PET-OMAD-S (machine-learned potential) predicts that GaCuSr [P6_3/mmc, hexagonal] has a lowest optical phonon frequency at Γ (imaginary shown as negative) of 67.16 1/cm.
HSE06+D3(BJ) predicts that vulcanite CuTe [Pmmn] (+4.5% biaxial strain in the (001) plane) has a lowest optical phonon frequency at Γ (imaginary shown as negative) of 71.64 1/cm.
DFT-r2SCAN predicts that In2NP [R3m] has a lowest optical phonon frequency at Γ (imaginary shown as negative) of 42.33 1/cm.
DFT-PBEsol predicts that SnLa2SrO6 [R3, rhombohedral] has a lowest optical phonon frequency at Γ (imaginary shown as negative) of 108.8 1/cm, an average ε∞ of 4.375, a mean long-wavelength refractive index of 2.092 and an optical anisotropy Δn (ne − no) of -0.064.
DFT-r2SCAN predicts that FeHf4 [I4/m, tetragonal] (at p = 6 GPa) has a lowest optical phonon frequency at Γ (imaginary shown as negative) of 42.35 1/cm.
DFT-r2SCAN predicts that BeCaSi2N4 [I-4, tetragonal] has a lowest optical phonon frequency at Γ (imaginary shown as negative) of 166.1 1/cm, an average ε∞ of 4.737, a mean long-wavelength refractive index of 2.176 and an optical anisotropy Δn (ne − no) of -0.016.
DFT-PBEsol predicts that Al4AgMg [C2/m, monoclinic] ((001)-plane biaxial strain: +1.6%) has a lowest optical phonon frequency at Γ (imaginary shown as negative) of 79.45 1/cm.
HSEsol gives Ni2PtGe3 [P4/mmm, tetragonal] a lowest optical phonon frequency at Γ (imaginary shown as negative) of 35.33 1/cm.